Simulation summary

compound	case	functional	product-state bond length of the newly formed Si–Ge bond [angstrom]	product-state bond length of the newly formed Cl–Ge bond [angstrom]
otherwise H-covered Si(001)-2×1	reaction SiH3Cl(g) → SiH3* + Cl* (dissociative adsorption) at the two atoms of one dimer (bare Ge and bare Ge), 2.36 nm² cell	r2SCAN+rVV10	2.38	2.19